Computed values

orthorhombic Sn₂MgO₃ (tin magnesium oxide) (#67), 2D sheet, 2-layer slab; rev-vdW-DF2; cleavage energy: 0.26 J m⁻²